Calculations on SrPdCuAs₂ (P4/nmm) with r²SCAN yield an average Bader volume per Sr atom of 18.2 Å^3, an average Bader volume per Pd atom of 19.8 Å^3, an average Bader volume per Cu atom of 15.1 Å^3 and an average Bader volume per As atom of 22.1 Å^3.
With r²SCAN, we obtain for PdSe (P4₂/m) an average Bader volume per Pd atom of 19.1 Å^3 and an average Bader volume per Se atom of 21.0 Å^3.
Calculations on C₁₀H₁₀AgClN₄O₄S (P2₁2₁2) with r2SCAN+rVV10 yield an average Bader volume per Ag atom of 21.7 Å^3, an average Bader volume per C atom of 8.9 Å^3, an average Bader volume per O atom of 17.1 Å^3, an average Bader volume per N atom of 14.3 Å^3, an average Bader volume per H atom of 5.8 Å^3 and an average Bader volume per S atom of 25.6 Å^3.
Calculations on HfGe₂ (P6₂22) with r²SCAN yield an average Bader volume per Hf atom of 14.4 Å^3 and an average Bader volume per Ge atom of 19.2 Å^3.